DFT results

elementary step CHC* → C2* + H* on O-covered Ru(0001) with 3.9 preadsorbed O atoms per nm², supercell area of 1.02 nm²; optB88-vdW//rev-vdW-DF2 (remark: the same calculation in rev-vdW-DF2 missed its lab check on clean surfaces' barriers; the layer rearranges into a higher form than its reference, and a lower one may exist); reaction barrier measured from the adsorbed reactant: 1.47 eV; activation energy of the reverse reaction from the separately adsorbed products: 0.67 eV; transition-state energy relative to that on the clean surface, both referenced to the gas phase: 0.78 eV
amorphous multicomponent oxide with In, Ga and Zn cations in a mole ratio of 4:1:1, In atom (neighbours O at 2.10, 2.15, 2.25, 2.28 and 2.29 Å; H at 2.09 Å; nearest metal Zn at 3.14 Å; 2.09 Å from the defect) at an O vacancy holding two H (charge 0; as two H on metals; the missing O was bonded to 3 In and 1 Ga; nearest metals In at 2.2 Å, In at 2.2 Å, In at 2.2 Å, Ga at 2.3 Å and In at 3.1 Å); LAK ΔSCF on r2SCAN geometries (remark: not checked against measurements; a learned potential made the glass); In 3d core-level binding energy shift relative to the In average in the defect-free film: 0.23 eV
thermal ALD of Ni2Si on Ni-terminated δ-Ni2Si(100) (axes b < a < c) from Ni(Me-amd)2, then SiH3Cl, doses: 10 Pa for 2 s then 100 Pa for 10 s, with 5 s purges, Me-amd: N,N'-dimethylacetamidinate; a mean-field microkinetic model on rev-vdW-DF2 (worse than guessing on published processes) (remark: this model missed its lab check; growth from the precursor alone may be false; the precursor already loosens a ligand as it lands; the model has no sink for the precursor's carbon, so any that stays limits growth; saturation is unsure, as dense layers rebuild the surface; by-products leave only because the model's crowding weakens their binding; unlimited, CVD-like growth from an endless supply of gas, off the film's composition, with solid C favoured); net areal density of Ni atoms added per cycle at 400 °C: 130000 atoms/nm²; net areal density of Si atoms added per cycle at 400 °C: 270000 atoms/nm²
β-Si3N4(0001) with 6.0 NH2 and 6.0 NH per nm², N atom (in C3H12HfN3; bonded to 2 C and Hf) of the adsorbed product of the step N-Hf(NH2)(NEtMe)2* + NH3 → N-Hf(NH2)2(NEtMe)* + HNEtMe (earlier: Hf(NEtMe)4 binds at N-H and loses NEtMe as HNEtMe, then NH3 replaces the grafted group's NEtMe with NH2, releasing HNEtMe), coverage 0.67 per nm²; HSE06 ΔSCF on r2SCAN+rVV10 geometries (remark: its lab check passed, but had no case like this; the product may have lower forms); BE(N 1s) relative to E_vac of the surface prior to adsorption (single-line experimental calibration): 401.44 eV; N 1s BE shift from the substrate signal: 1.00 eV
(0001)-oriented α-Al2O3 with its surface hydroxylated to 15.3 bridging OH per nm², C atom (bonded to 3 H and Ga) of intact adsorbed GaMe, adsorption density 0.73 nm⁻²; PBEsol ΔSCF on r2SCAN+rVV10 geometries (remark: its lab check passed, but had no case like this); BE(C 1s) relative to E_vac of the surface prior to adsorption (single-line experimental calibration): 287.85 eV
reaction [Ru(H2O)6]³⁺ + C6H4N3⁻ ⇌ [Ru(C6H5N3)(OH)(H2O)4]²⁺ + H2O in aqueous solution, ligand, in any protonation state: benzotriazole; LC-ωPBE-D3(BJ)/SMD//B3LYP-D4 with no outer waters (remark: the same calculation in ωB97M-V/SMD missed its lab check; the method's mean absolute error on like measurements is 8.8 log units); base-10 logarithm of the binding constant K at 25 °C: 27.5
CH3CH2CH2* → CH3CH2CH* + H* step on the Si-terminated PtSi(011) slab (axes b < a < c); harmonic transition-state theory on optB88-vdW//rev-vdW-DF2 (remark: the same calculation in rev-vdW-DF2 missed its lab check on barriers; the barrier may be too low, as DFT didn't follow the whole path); decadic logarithm of the forward rate coefficient in s⁻¹ at 200 °C: -5.1; decadic logarithm of the forward rate coefficient in s⁻¹ at 300 °C: -2.0; decadic logarithm of the forward rate coefficient in s⁻¹ at 400 °C: 0.2; log10 of the reverse rate constant in s⁻¹ at 300 °C, per site at unit coverages: 4.4
pseudomorphic Os/Cu(100); rev-vdW-DF2 (remark: the same calculation in r2SCAN+rVV10 missed its lab check on wetting); energy per atom to add ML 1, referenced to strain-free bulk metal (negative if wetting): 1.41 eV; energy per atom to add ML 2, referenced to strain-free bulk metal: 0.65 eV; energy per atom to add ML 3, referenced to strain-free bulk metal: 0.47 eV; energy per unit area to cover the bare substrate with one monolayer taken from the bulk metal: 3.48 J m⁻²; average energy per atom to desorb the whole first monolayer as free atoms: 7.30 eV; energy change per atom on swapping the first monolayer with the substrate's outermost layer: -0.31 eV
diamond cubic Si (Fd-3m), N on Si's site next to interstitial O, charge -1, C1 symmetry, atom: the defect's N, with 3 Si as neighbours; r²SCAN; ωE (stiffest axis, all other atoms clamped): 707 cm-1; Einstein wavenumber along the intermediate principal axis (all other atoms fixed): 625 cm-1; Einstein wavenumber along the softest principal axis (all other atoms fixed): 306 cm-1
N on O's site in amorphous In-Ga-Zn oxide (In:Ga:Zn = 3:1:2), at an O site originally bonded to Ga at 1.80 Å, In at 2.07 Å, In at 2.24 Å; r²SCAN (remark: a learned potential made the glass; not checked against measurements, and a related check on crystals missed; a single hole may be bound too weakly; one site in one model); effective correlation energy U: -0.11 eV
gas-phase dissociative ionization e⁻ + Ti(OEt) → Ti⁺ + OEt + 2 e⁻; CCSD(T)//ωB97X-D3(BJ) (remark: not checked against measurements; a ground state's spin is unsure; a structure keeps a stray imaginary mode); thermochemical threshold Eth(0 K): 10.98 eV
one fluorine atom incorporated on the silicon sublattice of NiSi at 0.3 Å below the Ni/Si-terminated (111) face, off-site relaxation of F, indices for a cell with b < a < c; rev-vdW-DF2 (remark: this method missed its lab check on pure metals; metastable, as the impurity lies lower away from the site); incorporation energy of F in place of Si (F supplied by gaseous HF minus ½ H2, displaced atom going to crystalline Si): 0.95 eV; ΔE_seg (this site minus the equivalent site at 4.9 Å depth): -1.76 eV
non-crystalline InGaZnO4 carrying 6.9 OH per nm² of surface, Al atom (in C3H8AlO2; bonded to 2 O, and to 2 O of the surface) of the adsorbed product of the step O-AlMe(OiPr)* + H2O → O-Al(OH)(OiPr)* + CH4 (earlier: AlMe2(OiPr) monomer binds at O-H and loses Me as CH4), adsorption density 0.86 nm⁻²; HSE06 ΔSCF on r2SCAN+rVV10 geometries (remark: not checked against measurements; one small patch, and a learned potential made the glass; the surface is metastable, as it has a lower form; the product may have lower forms); Al 2p3/2 BE shift from Al coordinated to O and 2 C in dimethylaluminum isopropoxide (DMAI) vapor: -0.82 eV
rutile TiO2 with 2 Sc for Ti and 2 Sb for Ti in 8 formula units, lowest arrangement found, stress-free, space group C2/m, the ideal rutile cell's axes a ≤ b; PBEsol on r2SCAN+rVV10 geometries (remark: this method missed its lab check); clamped-ion permittivity ε∞,a: 5.66; ε∞ (E ∥ b): 5.66; ε∞ along c: 6.35
Si nitride Si-N scission by H3PO4 (Si(NH2)3-NHSiH3 cluster, aqueous phase), with 3 extra explicit water molecules and 1 M etchant, via an associative route; ωB97M-V/C-PCM//B3LYP-D4 (remark: this method missed its lab check); free energy of adduct intermediate IM3 with respect to the isolated reactants at 25 °C: -5.8 kJ mol⁻¹; Gibbs free energy of the fourth transition state (2 H transfers) relative to the separated reactants at 25 °C: 5.1 kJ mol⁻¹; free energy ΔG of the fourth reaction intermediate referenced to infinitely separated reactants (adduct, 25 °C): -37.8 kJ mol⁻¹; relative Gibbs energy of transition state 5 (Si–N scission, 25 °C, separated reactants = 0): -19.2 kJ mol⁻¹; Gibbs free energy of the product complex relative to the separated reactants at 25 °C: -78.1 kJ mol⁻¹
Mo(110) with adsorbed SiF4; rev-vdW-DF2; ΔZPE_ads: 0.01 eV; net charge of the adsorbed species by Bader analysis: -0.10 e; work-function difference between the surface with and without the adsorbate, one adsorbate per 1.12 nm²: -0.09 eV; largest harmonic frequency of the adsorbed species: 978 cm-1
the reaction Cu(acac)2(g) + 4 Al(CH3)3(g) → CuAl2(s) + 2 Al(acac)(CH3)2(g) + 8/3 CH3CCH(g) + 20/3 H2(g), acac: acetylacetonate; rev-vdW-DF2 (remark: this method missed its lab check, putting depositions too far uphill); ΔE_rxn (electronic): 1.84 eV; Gibbs free energy change at 200 °C for gaseous reactants and products each at 1 bar: -2.15 eV; Gibbs free energy change at 300 °C for gaseous reactants and products each at 1 bar: -2.76 eV; Gibbs free energy change at 400 °C for gaseous reactants and products each at 1 bar: -3.38 eV
bare monoclinic ZrO2(-111), ordered monolayer of the phosphonic acid C2H7O3P (R-PO(OH)2 → RPO3H* + H*, R = ethyl, H* on a surface anion), 4.51 molecules per nm², 2 per cell; rev-vdW-DF2 (remark: a proton has passed between the heads, so the equation gives their average form); ⟨N_bonds⟩ (molecule–surface): 1.5 per molecule; average length of the bonds between the molecule's oxygen and surface zirconium: 2.18 Å
zincblende boron monophosphide (F-43m), As incorporated on the B sublattice, q = +2, n_def = 1 × 10²⁰ cm⁻³, no scattering by free carriers; PBEsol (partly with r2SCAN force constants) + T-matrix and Boltzmann transport (remark: the same calculation in r2SCAN missed its lab check on dopants that give free carriers; from a small supercell, whose images affect the defect strongly); LTC at room temperature with a 20 nm boundary MFP: 26.4 W/(m·K); LTC at room temperature with a 100 nm boundary MFP: 58.1 W/(m·K); LTC at room temperature with a 1000 nm boundary MFP: 97.3 W/(m·K)
otherwise clean Ge(001)-2×1, strained by −1.5% in its plane, reaction SiH2* → SiH* + H* (decomposition of an adsorbed fragment; the group's H moves to a surface Ge atom that is two bonds from its site) bridging the two atoms of one dimer (Ge and Ge), 2.48 nm² cell; HSE06-D3(BJ)//r2SCAN+rVV10 (remark: r2SCAN+rVV10 missed its lab check on barriers); reaction barrier: 1.45 eV; backward reaction barrier: 1.12 eV
neutral Rb atom interacting with a neutral Ta atom in vacuum, lowest state found, V(r)/(Z_1Z_2e²/4πε_0r); scalar-relativistic r2SCAN (remark: not checked against measurements); screening function Φ(R = 0.35 Å): 0.0826; screening function Φ(R = 0.4 Å): 0.0646; screening function Φ(R = 0.45 Å): 0.0513; screening function Φ(R = 0.5 Å): 0.0408; screening function Φ(R = 0.6 Å): 0.0256; screening function Φ(R = 0.7 Å): 0.0168
zb-GaN:Zn,Nb with Zn on 25% and Nb on 12.5% of cation sites, 0 GPa, Ga30Zn12Nb6N48 quasirandom supercell, single configuration; r²SCAN (remark: not checked against measurements); unit-cell edge length a: 4.569 Å
Hf2CuSi4 (Cmcm), r2SCAN structure, axes c < a < b; r²SCAN; ballistic-limit conductance per cross-sectional area, current crossing the (111) plane: 0.352 ×10¹⁵ S/m²
crystalline germanium (Fd-3m) with 6.8×10²⁰ cm⁻³ of indium impurities occupying 1.56% of the lattice sites, non-SOC calculation, ordered array of neutral impurities, host at its undoped r2SCAN lattice constants, conduction band edge defined at L; LAK on r2SCAN geometries (remark: the same calculation in HSE06 missed its lab check); shift of the absorption onset to higher energy on adding as many holes to the rigid bands of the undoped host: 0.589 eV; optical effective mass of the undoped host at the same hole concentration in the rigid-band approximation: 0.296 mₑ; ħω_p (unscreened, undoped host in the RBA, equal hole density): 1.78 eV
S at the Mo(110)/Si-terminated 3C-SiC(111) coincidence interface, 1 solute per 0.84 nm², 6:5 surface unit cell match, twist angle 19.5°, SiC strain 2.3% and 0.2%; RPBE (remark: the same calculation in r2SCAN missed its lab check; an idealized interface, with no sites tried inside the SiC; includes a transfer of charge that parted faces wouldn't have); Δ(2γ_int) per solute atom in the Rice-Wang model, solute on the SiC fracture surface (negative = embrittling): -2.02 eV
the gas-phase dissociation EtCOOH → CH3CHC(O)OH + H, parent molecule: propionic acid; ωB97M-V//ωB97X-D3(BJ) (remark: not checked against measurements); bond dissociation energy D_0: 3.93 eV
zincblende SiGe, H interstitial next to the H interstitial, ordered alloy, lowest-energy configuration for each charge state; r²SCAN (remark: not checked against measurements); P_min (q = 0), lowest principal value of the elastic dipole tensor Pij (P > 0 for expansion): 2.6 eV; intermediate eigenvalue of the elastic dipole tensor in charge state 0 (positive for lattice expansion): 3.0 eV; largest principal value of the elastic dipole tensor in charge state 0 (positive for lattice expansion): 3.0 eV
AlI3* on Al/Ni-terminated NiAl(110) precovered with 12.8 Al*/nm², supercell area of 0.94 nm²; rev-vdW-DF2 (remark: this method missed its lab check on clean surfaces; it may split as it lands); change in E_ads with respect to the pristine surface (positive = less strongly bound): 0.17 eV
amorphous multicomponent oxide with In, Ga and Zn cations in a mole ratio of 2:1:1, O atom (bonded to 2 In and 1 Ga; to 2 In, 1 Ga and 1 Zn without the defect; 3.08 Å from the defect) at interstitial H (charge -1; as a hydroxyl; nearest metals Ga at 2.4 Å, In at 2.7 Å, In at 2.9 Å, Zn at 2.9 Å and In at 3.1 Å); LAK on r2SCAN geometries (remark: such values missed their lab check; a learned potential made the glass; the structure isn't a minimum in HSE06; it may ionize in a larger cell; metals trap two of the electrons, and in HSE06 such forms are almost never as stable as charge +1; includes a lasting rearrangement of the glass); C_Q(¹⁷O): 3.90 MHz
reaction Rh(PF3)* → Rh* + PF3* on Rh(111) precovered with 3.0 PF3 per nm², supercell area of 1.01 nm²; r2SCAN+rVV10//rev-vdW-DF2 (remark: the same calculation in rev-vdW-DF2 missed its lab check on clean surfaces' barriers; the layer rearranges into a higher form than its reference, and a lower one may exist; no saddle, and the path may rise further; the slab's lower magnetic state isn't used); proposed-path barrier height above the adsorbed initial state: 0.27 eV; height of the proposed path's energy maximum above the individually adsorbed products: 0.42 eV
non-crystalline SiO2 with 4.1 surface OH groups per square nanometer, bis(2,4-dimethylpentadienyl)ruthenium adsorbed on a full inhibitor layer of bis(dimethylamino)dimethylsilane (bound by SiMe2(NMe2)2 + H* → SiC4H12N* + C2H7N; 2.1 per nm²), less one molecule per cell,, at a gas pressure of 10 Pa, in a 1.45 nm² simulation cell; transition-state theory on r2SCAN+rVV10 (remark: not checked against measurements; one patch of a glass that a learned potential made; the reference layer relaxed to a lower form; the slab has a lower form; with estimated vibrations); lg θeq for molecular adsorption at 250 °C, with no reactions considered: -8.4
L1_2-Al3Sc Σ5(310)[001] STGB with interstitial O, 1.89 at/nm² of solute; LAK + Landauer transport (remark: the same calculation in r2SCAN missed its lab check on pure metals' clean boundaries; may not be converged); ΔRA relative to the clean boundary: 0.23 fΩ m²; area-specific resistance: 2.04 fΩ m²; average probability of electron reflection: 54.1 %; Landauer–Büttiker conductance per unit area: 0.2649 ×10¹⁵ S/m²